{"compound": "Y2Au4Zn3In", "space_group": "#115", "method": "r²SCAN", "R(450 nm) [%]": 42, "R(550 nm) [%]": 60, "R(633 nm) [%]": 75, "R(650 nm) [%]": 76}
{"compound": "V2RuB2", "space_group": "#127", "method": "r²SCAN", "R(450 nm) [%]": 58, "R(550 nm) [%]": 54, "R(633 nm) [%]": 54, "R(650 nm) [%]": 54}
{"compound": "SrRuOsP2", "space_group": "I-4m2", "method": "r²SCAN", "R(450 nm) [%]": 40, "R(550 nm) [%]": 37, "R(633 nm) [%]": 44, "R(650 nm) [%]": 45}
{"compound": "Sr2PtAu3", "space_group": "#25", "method": "r²SCAN", "R(450 nm) [%]": 39, "R(550 nm) [%]": 38, "R(633 nm) [%]": 39, "R(650 nm) [%]": 39}
{"compound": "Ti4AuSiC2", "space_group": "#187", "method": "r²SCAN", "R(450 nm) [%]": 45, "R(550 nm) [%]": 51, "R(633 nm) [%]": 48, "R(650 nm) [%]": 50}
{"compound": "ScZrCu6", "space_group": "#25", "method": "r²SCAN", "R(450 nm) [%]": 49, "R(550 nm) [%]": 49, "R(633 nm) [%]": 53, "R(650 nm) [%]": 54}
{"compound": "Ag5Au2In", "space_group": "#55", "method": "r²SCAN", "R(450 nm) [%]": 76, "R(550 nm) [%]": 80, "R(633 nm) [%]": 81, "R(650 nm) [%]": 82}
{"compound": "Nb10Ge7", "space_group": "#162", "method": "r²SCAN", "R(450 nm) [%]": 48, "R(550 nm) [%]": 50, "R(633 nm) [%]": 54, "R(650 nm) [%]": 55}
{"compound": "SrPd4Ag8", "space_group": "#139", "method": "r²SCAN", "R(450 nm) [%]": 48, "R(550 nm) [%]": 53, "R(633 nm) [%]": 58, "R(650 nm) [%]": 60}
{"compound": "Sr4Fe3O10", "space_group": "#139", "method": "r2SCAN+U", "R(450 nm) [%]": 28, "R(550 nm) [%]": 20, "R(633 nm) [%]": 18, "R(650 nm) [%]": 18}
{"compound": "Fe5Ni", "space_group": "P4/mmm", "method": "r²SCAN", "R(450 nm) [%]": 56, "R(550 nm) [%]": 56, "R(633 nm) [%]": 58, "R(650 nm) [%]": 58}
{"compound": "Y3NiGe3", "space_group": "#12", "method": "r²SCAN", "R(450 nm) [%]": 42, "R(550 nm) [%]": 42, "R(633 nm) [%]": 44, "R(650 nm) [%]": 44}
{"compound": "dinickel phosphide", "space_group": "#62", "method": "r²SCAN", "R(450 nm) [%]": 44, "R(550 nm) [%]": 49, "R(633 nm) [%]": 52, "R(650 nm) [%]": 53}
{"compound": "Mg2Pd5ZnB2", "space_group": "#127", "method": "r²SCAN", "R(450 nm) [%]": 50, "R(550 nm) [%]": 51, "R(633 nm) [%]": 64, "R(650 nm) [%]": 67}
{"compound": "Y2Ir2ZnAl", "space_group": "Ibam", "method": "r²SCAN", "R(450 nm) [%]": 55, "R(550 nm) [%]": 54, "R(633 nm) [%]": 61, "R(650 nm) [%]": 61}
{"compound": "BaAuZn", "space_group": "#187", "method": "r²SCAN", "R(450 nm) [%]": 55, "R(550 nm) [%]": 60, "R(633 nm) [%]": 56, "R(650 nm) [%]": 55}